First-principles data

r²SCAN+rVV10 predicts that monoclinic B1 Ba2 Ir2 Sn2 (space group C2/m) has a DOS within ~0.4 eV of E_F of 0.392 states/eV per atom.

revTPSS gives cubic Hf1 Ir6 Ta1 (space group Fm-3m) a DOS within ~0.4 eV of E_F of 0.530 states/eV per atom.

r2SCAN meta-GGA predicts that rhombohedral N3 Ta1 V2 (space group R32) has a DOS within ~0.4 eV of E_F of 0.137 states/eV per atom, a Hill-averaged shear modulus G_H of 254.0 GPa, a Young's modulus (Voigt–Reuss–Hill average) of 613.8 GPa, an enthalpy of mixing ΔH_mix from the P-6m2 end members TaN and VN of 19.53 meV per atom, a Poisson's ratio (Hill) of 0.208 and a longitudinal acoustic velocity (polycrystalline average) of 8.459 km s⁻¹.

r2SCAN meta-GGA gives substitutional La on the Ba site (La_Ba) in monoclinic Au3 Ba1 Si1 (space group C2/m) (1 in every 6 substituted) a DOS within ~0.4 eV of E_F of 0.418 states/eV per atom.

MS-PBEl gives monoclinic Ca2 Hf1 Sb4 Zr1 (space group P2/m) a DOS within ~0.4 eV of E_F of 0.253 states/eV per atom.

r2SCAN meta-GGA predicts that substitutional Hg on the Al site (Hg_Al) (site 2 of 2) in D022 vanadium trialuminide (1 in every 27 substituted) has a DOS within ~0.4 eV of E_F of 0.308 states/eV per atom.

r2SCAN meta-GGA gives substitutional Ir on the In site (Ir_In) in fluorite-type AuIn2 (1 in every 16 substituted) (remark: doubtful) a DOS within ~0.4 eV of E_F of 0.384 states/eV per atom.

HSE06 hybrid DFT predicts that Ti substituting for Ca in Ca2MgAg4Al3 (space group P-4m2) (25% Ti) has a DOS within ~0.4 eV of E_F of 0.345 states/eV per atom, a spin polarization near the Fermi level of -7.92 %, a total spin moment m_s of the cell of 1.336 Bohr magnetons and a maximum local spin moment of 1.457 Bohr magnetons.